Computed values

At the PBEsol level, TiGeSi (#15) shows a lattice constant a of 4.877 Å, a lattice constant b of 8.368 Å, a lattice constant c of 4.952 Å, a density of 5.604 g/cm³, a mean distance to the nearest neighbour of 2.565 Å and a β of the conventional cell of 119.4 °.
At the HSEsol level, a neutral zinc-site vacancy (VZn) in cubic spinel zinc gallium oxide (28 atoms per supercell) shows a calculated widest gap near the Fermi level of 2.475 eV, a calculated gap between filled and empty levels of 1.041 eV, a net spin moment of the cell of 2 μB and a largest spin moment on one atom of 0.457 μB.
At the PBEsol level, Cd2Sn2As3P (C2) shows a formation energy of -0.1 eV per atom.
At the PBE level, a neutral carbon-site vacancy (VC) (next to 1 Si and 3 Ti) in TiSiC2 (#186) (32 atoms per supercell) (remark: doubtful: the moment doesn't fit the electron count, so bands are partly filled on this k-mesh) shows a calculated widest gap near the Fermi level of 0.402 eV and a calculated gap between filled and empty levels of 0.000 eV.
At the PBEsol level, GeSnO4(010) (#65) (9.8 Å thick film) shows a surface energy of 1.2 J/m².
At the PBEsol level, aluminum on the silicon site (AlSi) (site 2 of 2) in GeSi3O8 (#65) (site fraction 1/6) shows a lattice constant a of 6.012 Å, a lattice constant b of 6.101 Å, a lattice constant c of 5.496 Å, a mean distance from the doped site to its 6 nearest neighbours of 1.869 Å and a change in volume per atom of 1.936 %.
According to r²SCAN+D3(BJ), a free-standing 2D crystal of GaInSeTe (#160) (1 monolayer) has a cleavage energy of 0.3 J/m².
At the r2SCAN level, GaIn2Te2Se(11-20) (#156) (8.4 Å thick film) shows a mean distance to the nearest neighbour of 2.760 Å, a distance between the film's outermost nuclei of 6.941 Å and a shortest distance between two atoms of 2.423 Å.
According to PET-OMAD-S (machine-learned potential), GaAlS3 (#161) has a formation energy of -0.8 eV per atom.
According to r2SCAN, rutile ruthenium oxide has a density of states within about 0.4 eV of the Fermi level of 0.562 states/eV per atom.
At the r2SCAN level, TiZrAl4O10 (#38) (remark: doubtful: the cell and its end members may not have kept one structure) shows an energy of mixing from Al2TiO5 and Al2ZrO5 in the Cmcm structure of 3.615 meV/atom.
According to LDA, CuMgO2 (#141) has a lattice constant a of 3.999 Å, a lattice constant c of 9.061 Å, a density of 5.493 g/cm³, a mean distance to the nearest neighbour of 2.003 Å and a shortest distance between two atoms of 2.003 Å.
At the revPBE+D3(BJ) level, phosphorus on the oxygen site (PO) in tetragonal stannous oxide (site fraction 1/16) shows a substitution energy of 4.6 eV.
According to PBE, a neutral lithium-on-platinum antisite (LiPt) in PtLi2Sb (#216) (32 atoms per supercell) has a mean outward shift of the defect site's first shell of neighbours of 0.044 Å and a largest shift of a host atom of 0.076 Å.
At the r2SCAN level, carbon on the nitrogen site (CN) (next to 6 In) in In3YN4 (#221) (25% C doping) shows a lattice constant a of 4.766 Å, a mean distance from the doped site to its 6 nearest neighbours of 2.383 Å and a change in volume per atom of 2.132 %.
At the revPBE level, a neutral tellurium-site vacancy (VTe) in NaCl-type gallium(II) telluride (Ga-rich environment, 32 atoms per supercell) (remark: doubtful: it includes the strain energy of another functional's geometry) shows a formation energy of 1.0 eV.